Ru (P63/mmc), Ge randomly substituted for Ru, c = 3.1/100 per lattice site by PBEsol -> shortest distance from Ge to the nearest Ge 2.78 Å, shortest distance from Ge to the nearest Ru 2.58 Å, shortest distance from Ru to the nearest Ru 2.58 Å